Relaxed structures from a DFT study of these cases:
- an As vacancy with added 2 H near the interface of Al2O3 on Ga-terminated GaAs(001)
- an As vacancy near the interface of Al2O3 on Ga-terminated GaAs(001)

They can include metastable forms and reference structures, such as a clean host or a free molecule. Learned potentials proposed many of the starting structures, and made any amorphous part.

A periodic cell (Al56As47Ga56H4O95, net moment 1 μB), relaxed in r2SCAN:
258
Lattice="11.3358 0 0 0 11.3358 0 -0.0466 0.1965 31.2178" pbc="T T T"
O 1.782 4.11 0.237
Ga 8.684 8.687 0.172
Ga 2.611 8.814 0.247
Ga 8.183 2.745 0.292
Ga 5.804 5.509 0.345
Ga 0.154 11.248 0.314
Ga 5.288 0.474 0.507
Ga 2.883 2.907 0.98
As 9.832 4.297 1.396
As 1.277 7.156 1.48
As 7.073 7.271 1.496
As 4.116 10.063 1.718
As 9.906 10.063 1.736
As 1.347 1.343 1.906
As 6.975 1.463 1.895
As 4.377 4.444 1.967
Ga 8.466 5.744 2.925
Ga 11.228 2.965 2.998
Ga 2.697 5.84 3.042
Ga 5.616 8.608 3.013
Ga 11.301 8.537 3.05
Ga 8.458 0.04 3.2
Ga 5.704 2.969 3.343
Ga 2.783 11.354 3.298
As 9.851 7.134 4.446
As 9.846 1.564 4.505
As 1.327 4.352 4.452
As 4.159 7.228 4.459
As 7.001 9.964 4.532
As 4.198 1.514 4.614
As 7.132 4.442 4.573
As 1.315 9.93 4.579
Ga 11.247 0.098 5.913
Ga 2.728 2.949 5.939
Ga 5.578 5.806 5.897
Ga 11.261 5.75 5.902
Ga 8.439 8.542 5.91
Ga 5.618 0.079 5.98
Ga 8.467 2.953 5.969
Ga 2.77 8.573 5.965
As 1.322 1.502 7.344
As 4.171 4.372 7.323
As 1.335 7.16 7.349
As 6.989 7.186 7.347
As 9.834 10.006 7.322
As 7.027 1.532 7.357
As 9.866 4.357 7.367
As 4.174 10.001 7.357
Ga 2.743 0.071 8.752
Ga 8.438 0.098 8.755
Ga 5.574 2.942 8.754
Ga 11.243 2.913 8.769
Ga 2.757 5.767 8.766
Ga 8.401 5.755 8.75
Ga 5.584 8.605 8.779
Ga 11.253 8.596 8.76
As 4.162 1.485 10.142
As 1.322 4.344 10.139
As 9.826 1.509 10.2
As 6.985 4.359 10.185
As 4.163 7.195 10.195
As 9.797 7.186 10.152
As 1.338 10.003 10.197
As 7 10.042 10.158
Ga 2.71 2.887 11.505
Ga 11.22 5.753 11.538
Ga 5.609 0.12 11.592
Ga 11.253 0.087 11.611
Ga 8.379 2.926 11.611
Ga 5.584 5.798 11.617
Ga 8.387 8.618 11.569
Ga 2.743 8.58 11.65
As 4.116 4.288 12.887
As 1.321 1.555 13.003
As 9.814 4.36 12.982
As 1.265 7.124 12.996
As 7.008 7.228 13.049
As 4.222 10.035 13.028
As 9.817 9.992 12.97
As 6.959 1.547 13.059
Ga 2.564 5.49 14.289
Ga 2.829 0.191 14.367
Ga 11.187 2.95 14.43
Ga 5.473 3.004 14.431
Ga 8.515 5.852 14.429
Ga 11.126 8.506 14.425
Ga 8.357 11.344 14.379
Ga 5.489 8.519 14.501
H 7.429 10.435 15.242
As 3.948 6.914 15.627
As 1.363 10.033 15.559
As 6.902 4.535 15.71
As 9.77 1.46 15.766
As 4.087 1.62 15.955
As 1.226 4.291 15.97
As 9.669 7.306 15.981
Ga 8.136 2.866 16.882
Ga 2.528 8.387 16.897
Ga 0.09 0.15 16.984
Ga 5.638 9.08 17.085
Ga 5.497 5.92 17.232
Ga 5.715 0.328 17.29
Ga 0.032 6.088 17.297
Ga 2.331 2.685 17.552
O 6.931 1.716 17.901
O 1.071 7.667 17.855
O 3.916 8.988 17.976
O 1.211 1.245 18.145
O 6.11 7.525 18.125
H 4.868 4.944 18.295
H 9.45 7.799 18.255
O 8.648 3.653 18.456
O 11.063 10.449 18.465
O 4.563 11.344 18.785
O 11.245 5.076 18.884
O 2.822 3.737 19.04
Al 0.362 8.856 19.006
O 9.977 7.874 19.072
Al 7.524 2.382 19.506
Al 3.665 9.82 19.548
O 1.923 9.961 19.473
Al 0.959 11.452 19.589
Al 9.987 3.865 19.656
Al 6.017 7.694 19.934
Al 1.346 4.734 20.046
O 6.347 3.72 20.097
Al 4.389 3.767 20.118
Al 5.236 0.638 20.23
O 6.948 0.711 20.35
O 9.124 2.272 20.298
O 0.309 3.153 20.307
O 1.947 6.546 20.309
O 7.599 6.906 20.31
O 6.299 9.382 20.512
O 5.275 6.119 20.567
Al 9.116 7.674 20.636
O 4.114 8.351 20.689
O 4.402 2.095 20.812
Al 7.172 5.227 20.803
O 0.167 8.607 20.794
O 10.901 11.319 20.831
O 9.055 4.849 20.893
O 1.841 0.975 20.984
Al 3.589 6.588 20.99
O 3.252 4.643 21.242
O 8.885 9.342 21.196
O 4.188 10.872 21.203
Al 7.494 10.51 21.266
Al 9.764 1.173 21.401
Al 0.658 7.012 21.506
Al 0.916 2.3 21.68
O 0.397 5.208 21.684
Al 10.536 9.816 21.673
Al 3.344 1.111 21.864
O 10.012 7.059 22.099
Al 5.039 9.357 22.084
O 8.625 0.267 22.284
Al 10.035 5.192 22.411
O 10.814 1.897 22.645
O 6.882 5.233 22.567
O 2.219 2.749 22.821
O 3.589 6.611 22.842
O 6.06 7.917 22.929
O 6.495 10.38 22.86
Al 3.033 4.467 23.006
O 1.098 7.605 23.122
Al 5.449 6.209 23.233
O 6.731 2.11 23.282
O 9.075 3.821 23.368
O 3.709 9.373 23.449
O 10.828 9.709 23.403
O 4.05 0.799 23.451
Al 7.292 3.798 23.527
O 4.689 4.399 23.56
Al 7.704 0.361 23.8
Al 2.699 7.886 23.828
Al 10.7 7.539 23.901
Al 7.103 8.921 24.032
Al 9.9 2.439 24.063
O 10.695 5.746 24.06
O 1.571 0.675 24.28
Al 5.381 1.603 24.268
Al 3.15 10.851 24.442
Al 0.466 10.658 24.535
Al 1.61 2.57 24.634
O 2.117 4.433 24.564
O 8.277 10.167 24.563
O 8.879 7.781 24.691
O 8.817 1.375 24.891
O 11.228 3.053 25.012
O 5.338 6.311 25.001
O 1.858 9.667 25.052
O 6.468 0.51 25.241
O 6.836 4.195 25.174
Al 5.035 4.468 25.344
O 4.671 2.649 25.463
Al 10.909 4.767 25.457
O 2.415 7.167 25.509
Al 9.537 9.374 25.488
O 11.099 8.148 25.617
O 6.112 8.963 25.585
O 10.662 10.77 25.855
O 4.043 11.371 25.928
Al 2.306 5.442 26.041
Al 5.88 7.328 26.298
Al 1.405 8.438 26.267
O 2.079 2.29 26.392
O 9.425 5.103 26.373
Al 5.696 10.521 26.393
Al 7.837 1.151 26.462
Al 8.993 7.1 26.508
Al 3.754 1.714 26.595
O 3.842 4.866 26.632
Al 7.623 4.562 26.724
O 0.689 5.212 26.76
O 7.364 6.5 26.783
O 7.965 2.784 27.074
O 8.915 8.914 27.09
O 4.671 7.231 27.575
Al 10.575 11.078 27.582
O 6.728 11.482 27.634
O 9.118 0.685 27.835
Al 0.901 2.294 27.785
O 6.113 4.524 27.838
O 2.139 9.002 27.789
O 4.876 9.829 27.863
O 0.743 0.548 28.035
O 10.713 3.155 28.016
O 9.956 6.909 28.012
Al 10.409 5.169 28.141
O 4.399 1.665 28.211
Al 4.572 5.537 28.26
Al 3.802 8.519 28.413
Al 9.055 2.651 28.469
O 11.047 9.688 28.532
O 8.682 4.507 28.814
Al 9.684 8.545 28.774
Al 4.867 11.302 28.793
Al 1.465 10.346 28.934
O 1.909 2.846 29.119
O 3.065 5.4 29.072
Al 7.728 11.45 29.247
Al 6.998 4.863 29.33
O 3.064 11.292 29.302
Al 3.181 1.723 29.531
O 0.138 5.358 29.592
O 5.72 6.041 29.748
O 8.452 9.83 29.717
Al 1.757 4.593 29.779
O 8.313 1.841 29.908
O 3.576 8.474 30.094
O 6.042 11.444 30.106
H 10.803 0.937 30.383
O 9.807 7.718 30.481
O 1.214 10.138 30.716
O 6.917 4.222 30.958
O 3.975 1.979 31.057
Ga 10.888 6.259 31.154

A periodic cell (Al56As47Ga56H4O95, charge +1), relaxed in r2SCAN:
258
Lattice="11.3358 0 0 0 11.3358 0 -0.0466 0.1965 31.2178" pbc="T T T"
O 1.796 4.125 0.247
Ga 8.685 8.692 0.178
Ga 8.185 2.744 0.287
Ga 5.804 5.51 0.348
Ga 2.606 8.817 0.25
Ga 0.152 11.255 0.313
Ga 5.293 0.477 0.506
Ga 2.895 2.914 0.979
As 9.835 4.299 1.394
As 1.28 7.158 1.48
As 7.078 7.275 1.49
As 4.121 10.067 1.712
As 9.912 10.069 1.737
As 1.356 1.35 1.898
As 6.982 1.466 1.893
As 4.386 4.448 1.972
Ga 8.476 5.754 2.914
Ga 11.242 2.975 2.984
Ga 2.708 5.851 3.034
Ga 11.314 8.547 3.043
Ga 5.627 8.618 2.999
Ga 8.472 0.052 3.194
Ga 2.797 0.029 3.287
Ga 5.722 2.978 3.337
As 1.342 4.362 4.441
As 9.865 7.144 4.435
As 4.177 7.241 4.449
As 9.865 1.577 4.495
As 7.016 9.973 4.52
As 4.214 1.524 4.604
As 7.151 4.454 4.564
As 1.333 9.943 4.569
Ga 11.273 0.117 5.894
Ga 2.75 2.965 5.919
Ga 5.603 5.826 5.876
Ga 11.282 5.765 5.882
Ga 2.796 8.593 5.946
Ga 8.46 8.558 5.889
Ga 5.641 0.093 5.96
Ga 8.496 2.973 5.952
As 1.347 1.523 7.33
As 7.056 1.548 7.333
As 4.197 4.392 7.298
As 1.363 7.177 7.326
As 7.018 7.202 7.333
As 4.198 10.023 7.345
As 9.86 10.024 7.298
As 9.897 4.373 7.355
Ga 2.778 0.104 8.731
Ga 8.479 0.127 8.724
Ga 5.607 2.965 8.712
Ga 2.786 5.783 8.733
Ga 8.441 5.781 8.726
Ga 5.616 8.627 8.749
Ga 11.285 8.618 8.719
Ga 11.278 2.935 8.754
As 4.197 1.534 10.118
As 1.363 4.367 10.125
As 7.034 4.364 10.149
As 9.853 7.207 10.127
As 7.041 10.068 10.122
As 9.863 1.53 10.186
As 4.194 7.214 10.165
As 1.353 10.039 10.164
Ga 5.678 0.185 11.525
Ga 2.753 2.929 11.5
Ga 5.618 5.787 11.546
Ga 11.274 5.781 11.521
Ga 8.46 8.669 11.511
Ga 11.286 0.117 11.603
Ga 8.43 2.952 11.593
Ga 2.742 8.598 11.581
As 4.165 4.333 12.89
As 4.213 10.132 12.92
As 1.367 1.585 12.992
As 7.01 1.573 13.042
As 9.876 4.384 12.962
As 1.309 7.165 12.992
As 7.11 7.205 12.95
As 9.859 10.015 12.97
Ga 5.358 8.386 14.074
Ga 2.649 5.578 14.297
Ga 2.852 0.225 14.376
Ga 5.53 3.029 14.406
Ga 11.267 3.003 14.424
Ga 8.592 5.859 14.424
Ga 11.165 8.528 14.43
Ga 8.41 11.379 14.374
H 7.478 10.518 15.284
As 4.072 7.076 15.643
As 1.4 10.066 15.573
As 9.844 1.497 15.745
As 6.974 4.547 15.676
As 4.113 1.671 15.937
As 1.315 4.349 15.977
As 9.711 7.323 15.985
Ga 8.19 2.866 16.859
Ga 0.129 0.183 17.004
Ga 2.546 8.461 16.954
Ga 5.585 5.919 17.188
Ga 5.678 0.378 17.278
Ga 0.066 6.091 17.319
Ga 5.65 9.117 17.354
Ga 2.369 2.728 17.601
O 6.983 1.675 17.854
O 1.081 7.697 17.861
H 4.84 4.912 18.103
O 3.911 8.948 18.118
O 1.249 1.265 18.171
O 6.13 7.482 18.183
H 9.423 7.764 18.267
O 8.681 3.638 18.443
O 11.084 10.46 18.467
O 4.569 11.371 18.783
O 11.273 5.058 18.887
O 2.877 3.81 19.045
Al 0.353 8.86 19.034
O 9.933 7.843 19.094
Al 7.547 2.345 19.476
O 1.919 9.963 19.524
Al 0.961 0.123 19.619
Al 10.028 3.833 19.643
Al 3.659 9.84 19.651
Al 5.921 7.601 19.994
O 6.402 3.7 20.072
Al 1.369 4.733 20.103
Al 5.205 0.712 20.237
Al 4.42 3.934 20.185
O 6.924 0.703 20.326
O 9.144 2.239 20.27
O 0.328 3.145 20.318
O 1.878 6.582 20.319
O 5.054 5.948 20.435
O 7.509 6.832 20.389
O 6.27 9.333 20.475
Al 9.041 7.646 20.648
O 4.394 2.174 20.843
Al 7.283 5.113 20.822
O 4.122 8.307 20.761
O 0.129 8.61 20.807
O 10.89 11.304 20.847
O 9.093 4.809 20.894
O 1.837 0.981 21.007
Al 3.485 6.584 21.035
O 8.84 9.318 21.193
Al 7.448 10.485 21.243
O 4.188 10.893 21.198
O 3.078 4.627 21.29
Al 9.745 1.153 21.408
Al 0.593 7.011 21.521
Al 0.896 2.292 21.707
O 0.374 5.2 21.711
Al 10.489 9.804 21.683
Al 3.331 1.176 21.894
O 9.97 7.037 22.099
Al 5.031 9.337 22.126
O 8.59 0.245 22.267
Al 10.034 5.171 22.437
O 6.82 5.173 22.541
O 10.783 1.891 22.652
O 6.477 10.34 22.848
O 2.196 2.716 22.866
O 3.557 6.606 22.874
O 6.049 7.87 22.928
Al 2.963 4.458 23.056
O 1.061 7.594 23.133
O 6.7 2.084 23.284
Al 5.41 6.174 23.27
O 9.044 3.808 23.369
O 10.788 9.685 23.411
O 4.031 0.782 23.46
Al 7.262 3.766 23.54
O 3.693 9.362 23.458
O 4.632 4.392 23.577
Al 7.679 0.332 23.796
Al 10.667 7.532 23.914
Al 2.655 7.891 23.858
Al 7.115 8.865 24.044
Al 9.87 2.426 24.074
O 10.667 5.737 24.076
O 1.543 0.646 24.304
Al 5.36 1.576 24.286
Al 3.125 10.837 24.448
Al 0.438 10.629 24.541
O 2.056 4.417 24.603
O 8.257 10.148 24.56
Al 1.574 2.54 24.67
O 8.835 7.769 24.689
O 8.789 1.352 24.885
O 11.193 3.034 25.028
O 5.321 6.286 25.026
O 1.833 9.623 25.039
O 6.447 0.48 25.239
O 6.81 4.178 25.177
Al 5.009 4.444 25.366
O 4.649 2.628 25.473
Al 10.893 4.753 25.472
O 2.377 7.146 25.531
Al 9.508 9.362 25.504
O 11.059 8.131 25.629
O 6.099 8.937 25.583
O 10.642 10.751 25.865
O 4.021 11.351 25.932
Al 2.275 5.427 26.08
Al 5.865 7.312 26.316
Al 1.369 8.418 26.287
O 2.057 2.27 26.414
O 9.403 5.094 26.374
Al 5.68 10.496 26.395
Al 7.818 1.13 26.464
Al 8.973 7.08 26.523
Al 3.734 1.692 26.607
O 3.815 4.842 26.644
Al 7.606 4.546 26.732
O 0.654 5.201 26.788
O 7.345 6.481 26.796
O 7.949 2.766 27.067
O 8.886 8.893 27.099
O 4.649 7.216 27.58
Al 10.561 11.067 27.592
O 6.714 11.462 27.632
O 9.102 0.671 27.836
Al 0.884 2.28 27.813
O 6.087 4.506 27.837
O 2.122 8.994 27.793
O 4.86 9.812 27.865
O 0.727 0.534 28.049
O 10.696 3.141 28.028
O 9.938 6.896 28.024
O 4.389 1.649 28.217
Al 10.395 5.156 28.151
Al 4.546 5.524 28.267
Al 3.783 8.505 28.417
Al 9.035 2.638 28.466
O 11.033 9.67 28.53
O 8.656 4.493 28.803
Al 9.668 8.533 28.783
Al 4.854 11.284 28.799
Al 1.452 10.335 28.941
O 1.899 2.837 29.138
O 3.022 5.413 29.051
Al 7.716 11.439 29.248
Al 6.975 4.848 29.328
O 3.052 11.281 29.311
Al 3.175 1.712 29.54
O 0.116 5.341 29.607
O 5.691 6.02 29.749
O 8.445 9.824 29.721
Al 1.741 4.59 29.787
O 8.299 1.833 29.908
O 3.567 8.469 30.098
O 6.035 11.433 30.106
H 10.8 0.948 30.387
O 9.804 7.717 30.49
O 1.201 10.133 30.721
O 6.919 4.225 30.963
O 3.981 1.982 31.058
Ga 10.882 6.26 31.16

A periodic cell (Al56As47Ga56H4O95, charge -1), relaxed in r2SCAN:
258
Lattice="11.3358 0 0 0 11.3358 0 -0.0466 0.1965 31.2178" pbc="T T T"
O 1.782 4.106 0.227
Ga 8.681 8.684 0.168
Ga 2.613 8.81 0.244
Ga 8.18 2.744 0.294
Ga 5.8 5.507 0.345
Ga 0.152 11.241 0.314
Ga 5.283 0.472 0.508
Ga 2.876 2.904 0.98
As 9.829 4.294 1.394
As 1.275 7.152 1.478
As 7.07 7.266 1.496
As 4.112 10.058 1.718
As 9.902 10.056 1.735
As 1.34 1.338 1.905
As 6.97 1.458 1.895
As 4.372 4.438 1.966
Ga 8.459 5.735 2.931
Ga 11.217 2.954 3.004
Ga 2.689 5.83 3.047
Ga 5.609 8.598 3.017
Ga 11.293 8.527 3.054
Ga 8.449 0.029 3.203
Ga 5.694 2.959 3.348
Ga 2.773 11.345 3.301
As 9.842 7.123 4.448
As 9.835 1.552 4.508
As 1.317 4.341 4.453
As 4.149 7.217 4.461
As 6.992 9.952 4.534
As 4.188 1.502 4.618
As 7.122 4.431 4.576
As 1.306 9.92 4.581
Ga 11.232 0.082 5.923
Ga 2.714 2.934 5.949
Ga 11.249 5.735 5.911
Ga 5.564 5.791 5.907
Ga 8.425 8.527 5.92
Ga 5.605 0.062 5.989
Ga 8.453 2.936 5.979
Ga 2.757 8.558 5.973
As 1.307 1.486 7.348
As 4.155 4.355 7.33
As 9.819 9.989 7.328
As 7.013 1.512 7.362
As 9.852 4.34 7.371
As 1.321 7.144 7.354
As 6.974 7.17 7.354
As 4.16 9.982 7.363
Ga 8.418 0.075 8.772
Ga 5.554 2.916 8.768
Ga 11.225 2.894 8.782
Ga 8.38 5.731 8.764
Ga 2.742 5.75 8.782
Ga 5.565 8.584 8.797
Ga 11.234 8.575 8.773
Ga 2.723 11.382 8.764
As 4.141 1.458 10.149
As 1.302 4.324 10.148
As 9.809 1.489 10.208
As 6.96 4.335 10.191
As 4.145 7.173 10.209
As 9.777 7.163 10.158
As 1.322 9.974 10.205
As 6.979 10.021 10.171
Ga 2.689 2.862 11.519
Ga 5.568 0.081 11.62
Ga 8.351 2.901 11.625
Ga 11.197 5.732 11.557
Ga 5.565 5.773 11.643
Ga 8.357 8.581 11.589
Ga 11.238 11.398 11.62
Ga 2.736 8.566 11.681
As 4.088 4.257 12.899
As 1.303 1.524 13.013
As 9.785 4.335 12.993
As 1.251 7.091 13.007
As 9.797 9.969 12.968
As 6.926 1.524 13.067
As 6.966 7.208 13.06
As 4.218 9.98 13.062
Ga 2.527 5.436 14.326
Ga 2.839 0.173 14.377
Ga 11.138 2.9 14.44
Ga 8.478 5.84 14.436
Ga 11.118 8.491 14.424
Ga 8.308 11.295 14.381
Ga 5.432 2.972 14.461
Ga 5.554 8.538 14.625
H 7.354 10.313 15.139
As 3.918 6.868 15.584
As 1.353 10.018 15.555
As 6.863 4.528 15.726
As 9.712 1.414 15.779
As 4.115 1.554 15.995
As 1.172 4.237 15.971
As 9.656 7.296 15.98
Ga 8.111 2.871 16.894
Ga 2.556 8.362 16.864
Ga 0.076 0.133 16.978
Ga 5.731 9.121 17.035
Ga 5.446 5.945 17.236
Ga 5.813 0.25 17.348
Ga 0.036 6.084 17.279
Ga 2.342 2.655 17.524
O 1.086 7.658 17.842
O 6.909 1.763 17.943
O 3.945 9.015 17.911
O 1.195 1.238 18.137
O 6.111 7.533 18.123
H 9.472 7.794 18.249
H 4.867 4.979 18.366
O 8.66 3.67 18.458
O 11.063 10.439 18.469
O 4.528 11.373 18.799
O 11.249 5.093 18.887
O 2.805 3.722 19.029
Al 0.383 8.851 18.99
O 9.998 7.877 19.067
Al 7.524 2.415 19.521
Al 3.675 9.832 19.48
O 1.931 9.96 19.457
Al 0.965 11.45 19.574
Al 9.993 3.883 19.653
Al 6.053 7.72 19.919
Al 1.354 4.74 20.024
Al 4.386 3.762 20.081
O 6.353 3.752 20.116
Al 5.237 0.65 20.224
O 9.121 2.297 20.315
O 0.307 3.163 20.306
O 1.959 6.557 20.301
O 7.631 6.927 20.299
O 6.95 0.724 20.364
O 6.309 9.395 20.528
O 5.322 6.183 20.639
Al 9.146 7.691 20.631
O 4.105 8.382 20.66
O 4.411 2.111 20.812
Al 7.181 5.259 20.809
O 0.178 8.616 20.79
O 10.909 11.335 20.826
O 9.07 4.866 20.9
O 1.85 0.978 20.979
Al 3.606 6.616 20.971
O 3.286 4.666 21.214
O 8.898 9.358 21.196
O 4.205 10.894 21.222
Al 7.504 10.529 21.265
Al 9.774 1.187 21.397
Al 0.675 7.023 21.501
Al 0.925 2.304 21.666
O 0.421 5.218 21.686
Al 10.552 9.83 21.667
Al 3.357 1.116 21.854
O 10.032 7.07 22.102
Al 5.03 9.382 22.053
O 8.64 0.28 22.287
Al 10.055 5.204 22.406
O 10.829 1.904 22.645
O 6.916 5.26 22.579
O 2.225 2.771 22.804
O 3.59 6.624 22.829
O 6.055 7.948 22.924
O 6.499 10.409 22.865
Al 3.045 4.487 22.977
O 1.11 7.621 23.12
Al 5.461 6.229 23.193
O 6.751 2.127 23.284
O 9.094 3.832 23.377
O 3.712 9.389 23.444
O 10.84 9.73 23.399
O 4.052 0.826 23.456
Al 7.311 3.817 23.524
O 4.702 4.411 23.536
Al 7.715 0.377 23.798
Al 2.714 7.896 23.815
Al 10.717 7.544 23.902
Al 7.069 8.97 24.014
Al 9.916 2.445 24.06
O 10.717 5.751 24.061
O 1.579 0.695 24.275
Al 5.393 1.624 24.26
Al 3.159 10.87 24.436
Al 0.475 10.677 24.532
Al 1.626 2.588 24.618
O 2.141 4.446 24.55
O 8.278 10.171 24.561
O 8.919 7.779 24.699
O 8.83 1.385 24.894
O 11.243 3.061 25.013
O 5.344 6.328 24.974
O 1.871 9.697 25.061
O 6.477 0.528 25.241
O 6.841 4.207 25.17
Al 5.039 4.49 25.316
O 4.682 2.669 25.457
Al 10.916 4.772 25.456
O 2.434 7.184 25.502
Al 9.549 9.379 25.476
O 11.126 8.167 25.616
O 6.107 8.982 25.581
O 10.665 10.784 25.85
O 4.052 11.387 25.929
Al 2.318 5.456 26.025
Al 5.882 7.337 26.278
Al 1.426 8.455 26.259
O 2.091 2.307 26.384
O 9.432 5.105 26.376
Al 5.698 10.539 26.391
Al 7.844 1.163 26.46
Al 8.998 7.111 26.498
Al 3.765 1.733 26.587
O 3.858 4.886 26.621
Al 7.625 4.572 26.718
O 0.704 5.22 26.752
O 7.367 6.511 26.768
O 7.97 2.795 27.076
O 8.925 8.927 27.086
O 4.684 7.242 27.568
Al 10.579 11.085 27.575
O 6.731 11.495 27.635
O 9.123 0.693 27.834
Al 0.908 2.303 27.77
O 6.126 4.534 27.841
O 2.15 9.01 27.79
O 4.882 9.841 27.863
O 0.747 0.557 28.027
O 10.718 3.162 28.012
O 9.958 6.917 28.006
Al 10.411 5.176 28.138
O 4.403 1.678 28.208
Al 4.585 5.546 28.253
Al 3.813 8.528 28.41
Al 9.061 2.658 28.47
O 11.051 9.699 28.532
O 8.694 4.514 28.825
Al 9.688 8.553 28.768
Al 4.871 11.315 28.789
Al 1.47 10.355 28.929
O 1.912 2.853 29.109
O 3.083 5.397 29.072
Al 7.731 11.457 29.245
Al 7.008 4.87 29.334
O 3.067 11.301 29.296
Al 3.183 1.731 29.525
O 0.147 5.368 29.584
O 5.73 6.051 29.748
O 8.453 9.835 29.714
Al 1.765 4.598 29.771
O 8.316 1.845 29.907
O 3.583 8.473 30.091
O 6.044 11.45 30.104
H 10.802 0.927 30.379
O 9.807 7.72 30.474
O 1.22 10.139 30.711
O 6.912 4.218 30.956
O 3.971 1.978 31.055
Ga 10.889 6.259 31.151
